{"compound": "Se₅Sr₃Zr", "space_group": "P2₁/c", "method": "r²SCAN", "net spin moment [Bohr magnetons per atom]": 0.00}